Calculated properties

At the PBEsol level, a neutral In-on-Al antisite (site 1 of 3) in rhombohedral indium aluminum oxide InAl3O6 (space group R3) (40 atoms per supercell, pure elements as reference) (remark: doubtful) shows a formation enthalpy of 4.90 eV.

At the r2SCAN+D3(BJ) level, Cl substituting for Se (site 1 of 4) in W2MoReSe8 (space group Pmm2) (1 in 16) shows a density of states within about 0.4 eV of the Fermi energy of 0.361 states/eV per atom.

At the LDA level, monoclinic indium gallium aluminum oxide InGaAl2O6 (space group Cm) shows a hole eff. mass (directional harmonic avg.) of 1.032 m0, a G_VRH of 41.67 GPa, a Hill Young's modulus EH of 114.3 GPa and a highest phonon frequency at q = 0 for the cell used in the calculation of 849.9 cm^-1.

At the MACE-MPA-0 (machine-learned potential) level, triclinic Hf2Sn2SeS7 (space group P1) shows a volume per atom of 21.1 Å^3/atom.

At the PBE level, orthorhombic Zn3O2S (space group Imm2) shows a lattice parameter a of 3.473 Å, a lattice constant b of 10.42 Å, a cell parameter along the c axis of 4.822 Å, a density of 4.952 g/cm3, an average nearest-neighbor distance of 2.059 Å and a shortest interatomic distance d_min of 2.008 Å.

At the HSE06@PBE level, the (010) surface of monoclinic indium gallium aluminum nitride In2GaAlN4 (space group Cm) (film thickness 8.4 Å) shows a theoretical lowest direct band-gap energy E_dir of 1.879 eV.

According to PBE, monoclinic intermetallic TaAl4 (space group C2/m) has a volume per atom of 17.0 Å^3/atom.

At the RPBE level, the (100) surface of monoclinic intermetallic Mn2Fe2Co (space group C2/m) (film thickness 17.2 Å) shows a net spin moment of 2.00 Bohr magnetons per atom.